Computed values

ScNi4Cu [F-43m], 2 GPa by HSE06 -> density of states within about 0.2 eV of the Fermi level 0.438 states/eV per atom
Sc3GaC [P6_3/mmc] by HSE12s -> density of states within about 0.2 eV of the Fermi level 0.129 states/eV per atom
OsB [Immm] by HSE06 -> density of states within about 0.2 eV of the Fermi level 0.171 states/eV per atom, mean Fermi velocity 10.06 10⁵ m/s
LaNiZnGa2 [I-4m2] by HSEsol -> density of states within about 0.2 eV of the Fermi level 0.555 states/eV per atom
TiMnTe4 [P-3m1], 1 GPa by rev-vdW-DF2 -> density of states within about 0.2 eV of the Fermi level 0.637 states/eV per atom, spin polarisation near the Fermi level -18.54 %, largest spin moment on one atom 2.886 μB
Ta3Mg [P4/mmm], cell parameters taken from Ta3In by HISS -> density of states within about 0.2 eV of the Fermi level 0.612 states/eV per atom, mean Fermi velocity 4.383 10⁵ m/s
Mg3Zn2In [P4/mmm] by HSE06 -> density of states within about 0.2 eV of the Fermi level 0.314 states/eV per atom
CeLiGe [P6_3/mmc] by HSE06 (remark: doubtful: the run may have ended in a false, metastable or unconverged electronic or spin state) -> density of states within about 0.2 eV of the Fermi level 0.494 states/eV per atom, spin polarisation near the Fermi level 85.90 %, largest spin moment on one atom 0.894 μB
Pt [P63/mmc] by r2SCAN+rVV10 -> density of states within about 0.2 eV of the Fermi level 1.617 states/eV per atom, mean Fermi velocity 3.645 10⁵ m/s
YPdSi2 [R-3m] by rSCAN -> density of states within about 0.2 eV of the Fermi level 0.330 states/eV per atom, mean Fermi velocity 6.542 10⁵ m/s
La2AgZn3 [P-6m2] by HISS+SOC (remark: doubtful: it relaxed to a cell whose proportions differ from the given one's by over 8%) -> density of states within about 0.2 eV of the Fermi level 0.887 states/eV per atom
Co2ZrGe2 [I4/mmm], -0.8% (110) biaxial strain by HSE03 -> density of states within about 0.2 eV of the Fermi level 0.353 states/eV per atom, energy relative to the unstrained cell 2.187 meV/atom, mean in-plane stress, positive in tension -3.147 GPa